- Zn-Zr co-doped wurtzite GaN with 25% Zn and 25% Zr on the cation sites, σ = 0, single SQS configuration, Ga24Zn12Zr12N48: HSE06 (remark: not checked against measurements) k_t² 15.7 %
- w-Al0.75Sc0.25N:(Si,C) with Si substituting 2.08% of cations and C substituting 2.08% of anions, σ = 0, single SQS configuration, Al35Sc12SiCN47: HSE06 (remark: the same calculation in r2SCAN+rVV10 missed its lab check) k_t² 17.3 %